First-principles data

Task: estimate the DFT-HSE06 result for neutral antisite As on the In sublattice in InGa<sub>2</sub>AlAs<sub>4</sub> (space group Pmm2) (32-atom host supercell).
Answer: calculated largest spacing between adjacent energy levels near the Fermi level 0.481 eV and calculated occupied-unoccupied gap 0.481 eV

Q: What does DFT-r2SCAN give for VCo<sub>8</sub>(110) surface (space group I4/mmm) (d<sub>slab</sub> = 20.9 Å) (remark: doubtful)?
A: The net magnetic moment μ is 1.32 μB/atom.

Q: What does DFT-PBEsol give for Cl substituting for Te in TiTe (space group Pnma) (1 in 16)?
A: The substitution energy is 0.09 eV.

Task: estimate the LAK result for the (001) surface of AgAsS (space group Pnma) (14.8 Å film) (remark: doubtful: it includes the strain energy of another functional's geometry).
Answer: γ<sub>surf</sub> 0.84 J m⁻²

Q: What does DFT (LDA) give for Pb incorporated on the Si sublattice in VSi<sub>2</sub> (space group I4/mmm) (substituted fraction x = 1/18) (remark: doubtful: it includes the strain energy of another functional's geometry)?
A: The substitution energy is 3.58 eV.

Q: What does SG4 give for Mg<sub>2</sub>La<sub>3</sub>Ag (space group P4/mmm)?
A: The atomic volume is 28.7 Å3/atom.

Q: What does DFT-PBEsol give for VMo<sub>4</sub>Ge<sub>3</sub>(101) surface (space group I4/mcm) (d<sub>slab</sub> = 6.5 Å)?
A: The DOS near E<sub>F</sub> (about ±0.2 eV) is 0.753 states/eV per atom.

Q: What does DFT-r2SCAN give for the (010) surface of ScInAlN3 (space group C2/c) (14.0 Å film) (remark: doubtful: the gap is so narrow that the bands may be crossed or inverted)?
A: The calculated lowest direct band-gap energy E<sub>dir</sub> is 0.122 eV.

Task: estimate the MACE-MPA-0+D3(BJ) (machine-learned potential) result for a neutral Ac-site vacancy in Ac<sub>2</sub>O<sub>3</sub> (space group P-3m1) (in the actinium-rich limit, using a cell of 30 atoms).
Answer: E<sub>form</sub> 11.83 eV

Task: estimate the DFT-PBEsol result for a neutral S-site vacancy (site 2 of 2) in Sn<sub>4</sub>S<sub>6</sub>SeTe (space group R3m) (24-atom supercell, elemental reference states).
Answer: E<sub>form</sub> 1.35 eV

Task: estimate the r²SCAN+rVV10 result for Ta<sub>2</sub>Co(100) surface (space group I4/mcm) (d<sub>slab</sub> = 12.1 Å).
Answer: work function φ 3.71 eV

Q: What does DFT-r2SCAN give for the (110) surface of Hf5Fe4Zn (space group P4/mmm) (8.8 Å film)?
A: The work function φ is 4.35 eV.

Q: What does MACE-MPA-0 (machine-learned potential) give for ScNi3PtAu (space group R3m)?
A: The θ<sub>D</sub>^el is 334.8 K.

Task: estimate the DFT-HSE06 result for Ag incorporated on the In sublattice in PdAu<sub>5</sub>In<sub>2</sub> (space group Pbam) (substituted fraction x = 1/8).
Answer: DOS near E<sub>F</sub> (about ±0.4 eV) 0.278 states/eV per atom

Q: What does DFT-r2SCAN give for CrIrAl<sub>2</sub>(110) surface (space group Fm-3m) (d<sub>slab</sub> = 8.5 Å)?
A: The calculated VBM–CBM gap is 0.00 eV.

Q: What does r²SCAN+D3(BJ) give for W incorporated on the Mo sublattice (site 1 of 2) in TaMo<sub>3</sub>Se<sub>6</sub>Te<sub>2</sub> (space group P-6m2) (substituted fraction x = 1/12) (remark: doubtful: the cells may differ in a second way, such as a distortion that only some of them made, so their differences needn't come from the stated change)?
A: The DOS near E<sub>F</sub> (about ±0.4 eV) is 0.207 states/eV per atom.

Task: estimate the sX-LDA result for a (100) film of TaAsO5 (about 10 Å thick (on the ordered crystal's own axes), with Se for the outermost O).
Answer: calculated VBM–CBM gap 1.24 eV

Task: estimate the optB88-vdW result for Bi substituting for Se (next to 3 Hf) in HfZrSe2Te2 (space group P-3m1) (1 in 16) (remark: doubtful: it includes the strain energy of another functional's geometry).
Answer: substitution energy 2.52 eV

Q: What does BEEF-vdW give for P substituting for Te in Nb3Te2 (space group I4/mmm) (1 in 10)?
A: The DOS near E<sub>F</sub> (about ±0.4 eV) is 0.590 states/eV per atom.

Q: What does r²SCAN+D4 give for BeCN<sub>2</sub>(110) surface (space group I-42d) (d<sub>slab</sub> = 10.9 Å) (remark: doubtful: it includes the strain energy of another functional's geometry)?
A: The γ<sub>surf</sub> is 0.44 J m⁻².

Task: estimate the DFT-HSE06 result for Zn incorporated on the In sublattice in GdInO<sub>3</sub> (space group P6<sub>3</sub>cm) (substituted fraction x = 1/6).
Answer: calculated largest spacing between adjacent energy levels near the Fermi level 2.615 eV, calculated occupied-unoccupied gap 0.771 eV, net spin magnetization integrated over the cell 41 Bohr magnetons and maximum local spin moment 6.844 Bohr magnetons

Task: estimate the DFT-PBEsol result for Pd<sub>8</sub>AgTe<sub>2</sub>(110) surface (space group C2/m) (d<sub>slab</sub> = 7.8 Å).
Answer: work function φ 4.64 eV

Task: estimate the TM result for CsBeBr<sub>3</sub>(010) surface (space group Cmc2<sub>1</sub>) (d<sub>slab</sub> = 14.2 Å) (remark: doubtful: it includes the strain energy of another functional's geometry).
Answer: γ<sub>surf</sub> 0.11 J m⁻²

Q: What does DFT-HSE06 give for Co<sub>4</sub>PdNi(11-20) surface (space group P3m1) (d<sub>slab</sub> = 6.3 Å)?
A: The calculated VBM–CBM gap is 0.00 eV.

Task: estimate the GAM result for Ga<sub>5</sub>As<sub>2</sub>Sb<sub>3</sub>(100) surface (space group I-4m2) (d<sub>slab</sub> = 4.2 Å).
Answer: EA 3.79 eV

Task: estimate the vdW-DF-cx result for HfN(10-10) surface (space group P6<sub>3</sub>/mmc) (d<sub>slab</sub> = 5.4 Å) (remark: doubtful: it includes the strain energy of another functional's geometry).
Answer: γ<sub>surf</sub> 2.54 J m⁻²

Q: What does DFT (LDA) give for Sc<sub>3</sub>GeS<sub>2</sub> (space group P-3m1)?
A: The DOS near E<sub>F</sub> (about ±0.4 eV) is 0.450 states/eV per atom.

Q: What does DFT-HSE06 give for RbCl<sub>2</sub>F(010) surface (space group Cm) (d<sub>slab</sub> = 11.5 Å)?
A: The EA is 2.81 eV.

Q: What does DFT-HSE06 give for Nb<sub>3</sub>MoCo<sub>3</sub> (space group P6mm)?
A: The heat of formation is 0.20 eV/atom.

Task: estimate the PET-OMat-S (machine-learned potential) result for Cd<sub>4</sub>ZnSe<sub>5</sub>(11-20) surface (space group R3m) (d<sub>slab</sub> = 6.3 Å).
Answer: γ<sub>surf</sub> 0.28 J m⁻²

Task: estimate the DFT-r2SCAN result for CaCu<sub>2</sub>Al (space group P6<sub>3</sub>/mmc).
Answer: unit-cell edge length a 4.221 angstrom, length of lattice vector c 9.952 angstrom, mass per unit volume 4.199 g/cm^3, average nearest-neighbor distance ⟨d<sub>NN</sub>⟩ 2.564 angstrom and shortest interatomic distance d<sub>min</sub> 2.465 angstrom

Q: What does BEEF-vdW give for Pt<sub>3</sub>Au<sub>2</sub>Cu<sub>4</sub>(100) surface (space group C2/m) (d<sub>slab</sub> = 16.0 Å)?
A: The DOS near E<sub>F</sub> (about ±0.2 eV) is 0.470 states/eV per atom.